DFT results

We ran r2SCAN+rVV10 on Zn₄Sn₂SeS₃Cl₈ (space group Pm, #6) and found that its formation energy is -1.11 eV per atom. When CaLaSn₂SiP₃S₁₂ (space group P1, #1) is calculated with SCAN, the formation energy is -0.94 eV per atom. When Te5S (space group C2) is calculated with r2SCAN+rVV10, the formation energy is 0.03 eV per atom. We ran DFT-r2SCAN on Zn₂Pt₂SnO₈ (space group Cmc2₁, #36) and found that its formation energy is -1.19 eV per atom. We ran DFT-r2SCAN on Ba₂SrAu₂Al₂O₅ (space group I4/mmm, #139) and found that its formation energy is -2.50 eV per atom. When LaMnAsO₆ (space group P312, #149) is calculated with DFT-r2SCAN, the formation energy is -2.38 eV per atom. We ran DFT-r2SCAN on Pd2PtAl6 (space group P4/mmm) and found that its formation energy is -0.72 eV per atom. We ran r2SCAN+rVV10 on InIr₃S₆ (space group Pc, #7) (spin-unpolarized) and found that its formation energy is -0.52 eV per atom. We ran DFT-r2SCAN on YNiZnSi₂ (space group I-4m2, #119) and found that its formation energy is -0.68 eV per atom. When Cs₂Na₃InO₄ (space group P2₁/c, #14) is calculated with DFT-r2SCAN, the formation energy is -1.53 eV per atom. We ran DFT-r2SCAN on ScNb2O (space group P4/nmm) and found that its formation energy is -1.48 eV per atom. When Fe4Co3Ni (space group Im-3m) is calculated with DFT-r2SCAN, the formation energy is -0.15 eV per atom. We ran DFT-r2SCAN on SrLa2O4 (space group I-42d) and found that its formation energy is -3.42 eV per atom. We ran r2SCAN+rVV10 on CsSr₂Bi (space group R-3m, #166) and found that its formation energy is -0.52 eV per atom. When Hf₂Co₃Ni (space group R-3m, #166) is calculated with DFT-r2SCAN, the formation energy is -0.32 eV per atom. When HfNb6Mo5 (space group P3m1) is calculated with DFT-r2SCAN, the formation energy is -0.08 eV per atom. When Li₃Mg₂Cu₃Ge₃ (space group Imm2, #44) is calculated with r2SCAN+rVV10, the formation energy is -0.26 eV per atom. When Ni2AsS (space group P-6m2) is calculated with DFT-PBEsol, the formation energy is -0.34 eV per atom. We ran DFT-r2SCAN on KBa₃Bi₂In₂O₁₂ (space group R-3m, #166) and found that its formation energy is -1.88 eV per atom. We ran r2SCAN+rVV10 on WMoS4 (space group Pmmn) and found that its formation energy is -0.95 eV per atom. When Cs2Zn3Sn2 (space group I213) is calculated with DFT-HSE06, the formation energy is -0.07 eV per atom. When PtVO₄ (space group C2/m, #12) is calculated with r2SCAN+U, the formation energy is -1.50 eV per atom. We ran r2SCANh on Ga2Al6P6S3 (space group Cmc21) and found that its formation energy is -0.84 eV per atom. When Sr₃LaCu₂Al₂O₁₀ (space group P2₁, #4) is calculated with DFT-r2SCAN, the formation energy is -2.68 eV per atom.